DFT results

Calculations on Cu2Y2O5 (Pnma) with r2SCAN+U yield a theoretical electronic band gap of 1.24 eV. Calculations on RbBS2 (R-3c) with DFT (r2SCAN) yield a magnetization M of 0.00 μB/atom. Calculations on Ba3InN (Amm2) with DFT (r2SCAN) yield a shear modulus of 9 GPa and a Young's modulus E of 24 GPa. Calculations on Pr3Pd2Ge3 (Cmcm) with DFT (r2SCAN) yield a K_0 of 77 GPa. With r2SCAN, harmonic, we obtain for AuPd4B (C2/m) a softest optical mode frequency at the Γ point (r2SCAN, negative for an unstable mode) of 91 cm⁻¹, a r2SCAN frequency of the highest-lying Γ phonon before the LO-TO correction of 580 cm⁻¹, an ω_min at cell-doubling q-points (r2SCAN, negative if imaginary) of 51 cm⁻¹, a phonon ω_min (r2SCAN, negative if imaginary, else 0) of 0 cm⁻¹, an ω_max (r2SCAN) of 601 cm⁻¹ and an average phonon frequency (r2SCAN) of 192 cm⁻¹. With Boltzmann equation in r2SCAN+U, we obtain for CrScO3 (Pnma) (remark: without scattering by spins) a ratio of maximum to minimum directional lattice thermal conductivity at 300 K from the Boltzmann transport equation with r2SCAN+U of 1.24, a r2SCAN+U BTE phonon thermal conductivity κ_ph in the direction of poorest heat conduction at 300 K of 5.40 W/(m·K) and a κ_l,avg at T = 300 K from r²SCAN+U of 5.97 W/(m·K). Calculations on Bi3CsSe5 (Pnma) with r2SCAN+rVV10 yield a theoretical electronic band gap of 1.25 eV. Calculations on Ca2InN (Cmcm) with r2SCAN+rVV10 yield an E_f of -0.87 eV atom⁻¹. With isotropic Eliashberg theory in r2SCAN, we obtain for Sc6GeS3 (C2/m) a r2SCAN-based critical temperature within the isotropic Migdal–Eliashberg formalism of 0.0 K. With r2SCAN, with independent particles, we obtain for Sc2CuSi2 (C2/m) (gap: HSE06) a thickness for OD 3 at 193 nm of 46 nm, a 193 nm refractive index (RI) of the film of 1.69 and a 193 nm k value of the film of 2.33. Calculations on SrBi4Ti4O15 (I4/mmm) with hybrid DFT (HSE06) yield a cell volume per atom of 12.3 Å3/atom. Calculations on InNbS2 (P-6m2) with r2SCAN+rVV10 yield a cell volume per atom of 19.7 Å3/atom. With DFT (r2SCAN), we obtain for the (111) surface of CaBi2Ta2O9 (Cmc21) a surface energy of 1.01 J/m^2. Calculations on NaLaZr2O6 (Imm2) with r2SCAN+rVV10 yield a magnetization M of 0.00 μB/atom. With DFT (r2SCAN), we obtain for IrMnS4 (P21/c) a 1/α at 30.4 nm (TDDFT) of 36.3 nm, a 1/α at 58.4 nm (TDDFT) of 6.6 nm, a reflectance at a wavelength of 30.4 nm from time-dependent density functional theory of 0.78 % and a reflectance at a wavelength of 58.4 nm from time-dependent density functional theory of 33.3 %. With Boltzmann equation in PET-OMat, on a structure that the potential relaxed and DFT didn't, we obtain for α-MoMnO4 (temperature: 300, grain: 20) (remark: without scattering by spins) a κ_ph,b (300 K, MLIP + BTE) of 1.11 W/(m·K), a lattice thermal conductivity κ_L in the c direction at 300 K from the phonon BTE with a machine learning interatomic potential of 1.45 W/(m·K) and a mean phonon thermal conductivity κ_ph at 300 K and 20 nm grain size from the Boltzmann transport equation with a machine-learned interatomic potential of 1.01 W/(m·K).